Formula & Symmetry & System & Functional & Computed energy gap [eV] \\
\hline
Mo2CSi & P-6m2 & - & HSE06 & 0.0 \\
Hf2C (hafnium carbide) & R-3m & - & HSE06 & 0.0 \\
intermetallic Ag5Al(010) surface & Cmmm & 6.0 Å thick layer & PBEsol & 0.0 \\
intermetallic MgScCu2Ga2 & P-3m1 & - & HISS+SOC & 0.0 \\
SrPtO3 (strontium platinum oxide) & R-3 & - & HSE06 & 3.1 \\
Sc2CuSe (scandium copper selenide) & Cmcm & - & PBEsol & 0.0 \\
ZrTe2 (zirconium telluride) & R-3m & - & HSE06+D3(BJ) & 0.0 \\
Zr5C2N3 & I4/mmm & (110) surface, 6.9 Å film & LDA & 0.0 \\
PdAg4Sn & C2/m & (100) surface, 8.6 Å film & PBEsol & 0.0 \\
Ag3MnF7 (silver manganese fluoride) & Cm & (010) facet, 3.5 Å thick layer & HSE03 & 2.9 \\
K2S2O5(010) surface & P2_1/m & 12.3 Å thick layer & r2SCAN+rVV10 & 3.6 \\
In6GaAsP2Sb4 & Cm & - & r2SCAN & 0.0 \\